PBE0-D3(BJ)//ωB97X-D3(BJ) gives the reaction IrI(CO)3(g) + e⁻ → Ir(CO)3(g) + I⁻(g) (remark: not checked against measurements) a thermochemical threshold at 0 K of 0.03 eV.

B2GP-PLYP-D3(BJ)//ωB97X-D3(BJ) gives electron-impact ion-pair formation from gas-phase IrOBr giving IrO⁺ and Br⁻ (remark: not checked against measurements) a thermochemical threshold at 0 K of 9.93 eV.

r²SCAN-D4//ωB97X-D3(BJ) predicts that the gas-phase dissociative ionization e⁻ + BMe2Cl → BMe2 + Cl⁺ + 2 e⁻ (remark: not checked against measurements) has a thermochemical threshold at 0 K of 18.25 eV.

ωB97M-V//ωB97X-D3(BJ) gives the gas-phase dissociative electron attachment e⁻ + SnH2(NCMe) → SnH2⁻ + MeCN (NCMe: acetonitrile) (remark: not checked against measurements) a thermochemical threshold at 0 K of -0.56 eV.

r²SCAN-D4//ωB97X-D3(BJ) gives the gas-phase ion-pair formation e⁻ + Zr(MeCp)2Me → Zr(MeCp)2⁺ + CH3⁻ + e⁻ (remark: not checked against measurements) a thermochemical threshold at 0 K of 7.99 eV.

r²SCAN-D4//ωB97X-D3(BJ) predicts that the gas-phase ion-pair formation e⁻ + ZnH(iPr) → ZnH⁻ + iPr⁺ + e⁻ (remark: not checked against measurements) has a thermochemical threshold at 0 K of 9.07 eV.

B2GP-PLYP-D3(BJ)//ωB97X-D3(BJ) predicts that the gas-phase dissociative electron attachment e⁻ + AsH2Me → AsH2 + CH3⁻ (remark: not checked against measurements) has a thermochemical threshold at 0 K of 2.63 eV.

r²SCAN-D4//ωB97X-D3(BJ) gives the gas-phase ion-pair formation e⁻ + TiCl3(OPh) → TiCl2(OPh)⁺ + Cl⁻ + e⁻ (remark: not checked against measurements; a ground state's spin is unsure) a thermochemical threshold at 0 K of 8.38 eV.

ωB97M-V//ωB97X-D3(BJ) predicts that the F⁺ + H + 2e⁻ channel of gas-phase HF electron ionization (remark: not checked against measurements) has a thermochemical threshold at 0 K of 23.18 eV.

PBE0-D3(BJ)//ωB97X-D3(BJ) gives the gas-phase ion-pair formation e⁻ + Y(EtCp)3 → Y(EtCp)2⁺ (rearranged) + EtCp⁻ + e⁻ (remark: not checked against measurements) a thermochemical threshold at 0 K of 6.54 eV.

r²SCAN-D4//ωB97X-D3(BJ) gives the gas-phase dissociative electron attachment e⁻ + MoF4(NH2) → MoF3(NH2) + F⁻ (remark: not checked against measurements) a thermochemical threshold at 0 K of 1.62 eV.

r²SCAN-D4//ωB97X-D3(BJ) predicts that the gas-phase dissociative ionization e⁻ + 4-FC6H4NH2 → C6H6N (SMILES Nc1cc[c]cc1) + F⁺ + 2 e⁻ (parent molecule: 4-fluoroaniline) has a thermochemical threshold at 0 K of 22.82 eV.

B2GP-PLYP-D3(BJ)//ωB97X-D3(BJ) predicts that the gas-phase electron-impact dissociative ionization e + PtO3 → PtO2⁺ + O + 2e (remark: not checked against measurements) has a thermochemical threshold at 0 K of 15.10 eV.

CCSD(T)//ωB97X-D3(BJ) predicts that dissociative electron capture by gaseous AlH(CF3) to give Al(CF3)⁻ and atomic hydrogen (remark: not checked against measurements) has a thermochemical threshold at 0 K of 1.15 eV.

B2GP-PLYP-D3(BJ)//ωB97X-D3(BJ) gives the gas-phase dissociative ionization e⁻ + Co(CO)(NO)(N2) → Co(CO)(NO) + N2⁺ + 2 e⁻ (remark: not checked against measurements) a thermochemical threshold at 0 K of 16.21 eV.

B2GP-PLYP-D3(BJ)//ωB97X-D3(BJ) gives the gas-phase dissociative electron attachment e⁻ + BCl3(NCMe) → BCl2(NCMe)⁻ + Cl (NCMe: acetonitrile) (remark: not checked against measurements) a thermochemical threshold at 0 K of 2.17 eV.

B2GP-PLYP-D3(BJ)//ωB97X-D3(BJ) gives electron-impact ion-pair formation from gas-phase NbF2Cl3 giving NbFCl3⁺ and F⁻ (remark: not checked against measurements) a thermochemical threshold at 0 K of 9.20 eV.

B2GP-PLYP-D3(BJ)//ωB97X-D3(BJ) gives the gas-phase dissociative ionization e⁻ + InMe(NH2)2 → In(NH2)2⁺ + CH3 + 2 e⁻ (remark: not checked against measurements) a thermochemical threshold at 0 K of 9.33 eV.

B2GP-PLYP-D3(BJ)//ωB97X-D3(BJ) gives the gas-phase dissociative electron attachment e⁻ + TiF4(PMe3) → TiF3(PMe3) + F⁻ (remark: not checked against measurements) a thermochemical threshold at 0 K of 1.98 eV.

ωB97M-V//ωB97X-D3(BJ) predicts that the gas-phase dissociative electron attachment e⁻ + SiHMe3 → SiMe3 + H⁻ (remark: not checked against measurements) has a thermochemical threshold at 0 K of 3.29 eV.

B2GP-PLYP-D3(BJ)//ωB97X-D3(BJ) gives the gas-phase dissociative ionization e⁻ + LaCl2(OMe) → LaCl2⁺ + OCH3 + 2 e⁻ (remark: not checked against measurements) a thermochemical threshold at 0 K of 10.91 eV.

PBE0-D3(BJ)//ωB97X-D3(BJ) predicts that the gas-phase dissociative electron attachment e⁻ + InH(NMe3) → In(NMe3)⁻ + H (remark: not checked against measurements) has a thermochemical threshold at 0 K of 2.34 eV.

ωB97M-V//ωB97X-D3(BJ) predicts that the reaction WOCl2(g) + e⁻ → WOCl(g) + Cl⁻(g) (remark: not checked against measurements; a ground state's spin is unsure) has a thermochemical threshold at 0 K of 1.10 eV.

B2GP-PLYP-D3(BJ)//ωB97X-D3(BJ) predicts that electron-impact ion-pair formation from gas-phase GeCl2(NH2) giving GeCl(NH2)⁺ and Cl⁻ (remark: not checked against measurements) has a thermochemical threshold at 0 K of 7.86 eV.